First-principles data

| Compound | Symmetry | Theory | ħω_p [eV] | Fermi-surface rms average of v_F [×10⁵ m/s] | Figure of merit ρ_0λ [×10⁻¹⁶ Ω m²] | Minimum plasma frequency [eV] | Plasma frequency along the direction where it is highest [eV] | Product of bulk resistivity and mean free path (ρ_0λ) along the optimal axis [×10⁻¹⁶ Ω m²] |
|---|---|---|---|---|---|---|---|---|
| Ti4Rh3Ir | P4/mmm | r²SCAN | 5.17 | 3.63 | 7.55 | 4.61 | 6.15 | 5.80 |